Calculated properties

crystal & space group & case & theory & remark & result & measured \\
\hline
monoclinic barium lanthanum bismuth oxide (Ba$_2$LaBiO$_6$) & C2/m & uniaxial strain ∥ [010]: -4.5% & PET-OMAD-S+D3(BJ) (machine-learned potential) & without LO-TO splitting & top optical phonon 633 cm⁻¹ & - \\
tetragonal PbO & - & +1.5% biaxial strain parallel to (110) & DFT-LDA & without LO-TO splitting & top optical phonon 423 cm⁻¹ & - \\
Ti$_2$AlN MAX phase & - & - & DFT (PBEsol) & - & energy of formation -1.29 eV per atom & - \\
cubic lanthanum aluminum sulfide (La$_3$AlS) & Pm-3m & in the La$_3$ScS lattice & PET-OMat-S (machine-learned potential) & - & lowest optical phonon at the zone centre (negative if imaginary) 33.49 cm⁻¹ & - \\
Sc3TaO & Pm-3m & - & DFT (r2SCAN) & - & energy of formation -1.11 eV per atom & - \\
LiSr4B3N6 & Im-3m & on the lattice of LiCa4B3N6 & hybrid DFT (HSE06) & - & mean distance to the nearest neighbour 1.737 Å; mean distance from the Sr site to its 6 nearest neighbours 2.551 Å & - \\
delta-NbNi$_3$ & - & -0.8% biaxial strain parallel to (010) & PET-OMat-S (machine-learned potential) & - & lowest optical phonon at the zone centre (negative if imaginary) 136.1 cm⁻¹ & - \\
triclinic ZnCd$_3$Sb$_4$P$_4$ & P1 & - & DFT (r2SCAN) & - & mean electron mass 0.21 electron masses & - \\
tetragonal LaRu$_2$Si$_2$B & P4/mmm & in the LaRu$_2$Al$_2$B lattice & DFT (PBEsol) & - & resistivity at 300 K 36.8 μΩ cm & - \\
orthorhombic nickel phosphide (NiP) & Cmcm & in the MoP lattice & AM05 & - & density of states within about 0.2 eV of the Fermi level 0.550 states/eV per atom; mean Fermi velocity 4.802 10⁵ m/s & - \\
trigonal Mn-Fe-Pt compound Mn$_2$FePt$_9$ & P-3m1 & - & DFT (r2SCAN) & without LO-TO splitting & top optical phonon 209 cm⁻¹ & - \\
rhombohedral Mg$_2$SeTe & R3m & -3.6% biaxial strain parallel to (0001) & PBEsol on HSE06 bands with spin–orbit coupling & - & electron mobility at 300 K (mean over directions) 340.4 cm²/(V s); electron mobility at 300 K (in the strained plane, on average) 313.7 cm²/(V s); electron mobility at 300 K (normal to the strained plane) 393.8 cm²/(V s); hole mobility at 300 K (mean over directions) 45.02 cm²/(V s); hole mobility at 300 K (in the strained plane, on average) 66.78 cm²/(V s); hole mobility at 300 K (normal to the strained plane) 1.506 cm²/(V s) & - \\
trigonal RbMgSbI$_6$ & P312 & - & r2SCAN+D3(BJ)-ATM & - & mean electron mass 1.09 electron masses & - \\
rhombohedral Sn$_3$SeS$_5$ & R3 & uniaxial strain ∥ [11-20]: -0.75% & r2SCAN+D3(BJ) & without LO-TO splitting & top optical phonon 338 cm⁻¹ & - \\
Cr3Si-type Nb$_3$Rh & - & - & DFT (r2SCAN) & without LO-TO splitting & top optical phonon 300 cm⁻¹ & - \\
monoclinic Sc$_2$BiSbSe$_4$Te$_2$ & Cm & - & DFT-LDA & - & hole mass (harmonic mean over directions) 0.509 m_e & - \\
triclinic zirconium gold chloride (ZrAuCl$_6$) & P-1 & - & PBEsol+SOC & - & density of states within about 0.2 eV of the Fermi level 0.567 states/eV per atom & - \\
monoclinic RuHCl$_6$ & C2/m & at p = 2 GPa & SCAN & - & theoretical band gap 0.60 eV & - \\
cubic Ag-Sn compound Ag$_7$Sn & Fm-3m & +0.5% biaxial strain parallel to (111) & DFT (r2SCAN) & - & volume 18.1 Å³ per atom & - \\
tetragonal GeSi$_3$ & P-4m2 & - & DFT (PBEsol) & - & lowest optical phonon at the zone centre (negative if imaginary) 112.6 cm⁻¹ & - \\
rhombohedral barium lithium copper silicide (BaLiCuSi) & R3m & - & WC & - & theoretical band gap 0.00 eV & - \\
rhombohedral lutetium scandium selenide (LuScSe$_2$) & R-3m & - & DFT (PBEsol) & - & bulk modulus 91 GPa & - \\
rhombohedral Ga$_7$AsSb$_6$ & R3m & - & PET-MAD-S 1.6 (machine-learned potential) & - & bulk modulus 51 GPa & - \\
CaF2-type PtAl$_2$ & - & uniaxial strain ∥ [111]: +2.4% & DFT (r2SCAN) & - & lattice constant a 5.920 Å; density 7.979 g/cm³; mean distance to the nearest neighbour 2.556 Å; shortest distance from Al to its first shell of neighbours 2.556 Å; longest distance from Al to its first shell of neighbours 2.585 Å; mean transverse strain -0.830 % & unstrained PtAl2 (Fm-3m): density = 7.963 g/cm³ (X-ray); unstrained PtAl2 (cubic, Fm-3m): a = 5.922 Å \\
Mn2SnS4 & Cmmm & - & hybrid DFT (HSE06) & - & longest distance from Sn to its first shell of neighbours 2.556 Å & - \\
Mg3PtPd2 & P4/mmm & - & DFT (r2SCAN) & - & volume 15.6 Å³ per atom & - \\
rhombohedral tin selenide (SnSe) & R-3m & in the GeSe lattice & DFT-LDA & - & lowest optical phonon at the zone centre (negative if imaginary) 75.97 cm⁻¹ & - \\
Ag3Al2GaSe6 & C2 & - & vdW-DF3-opt1 & - & energy of formation -0.49 eV per atom & - \\
monoclinic strontium copper bismuth selenide (SrCuBiSe$_3$) & P2$_1$/m & - & DFT (PBEsol) & - & bulk modulus 46 GPa & - \\
orthorhombic Fr$_2$Na$_2$TeSe & Imma & - & DFT (PBEsol) & - & mean electronic relative permittivity 4.717; long-wavelength refractive index (mean over directions) 2.172 & - \\
LaIrGe & P4/nmm & - & hybrid DFT (HSE06) & - & volume 22.4 Å³ per atom & - \\
cubic Rb$_4$ClBr$_3$ & Pm-3m & uniaxial strain ∥ [110]: +2.4% & BEEF-vdW & without LO-TO splitting & top optical phonon 94 cm⁻¹ & - \\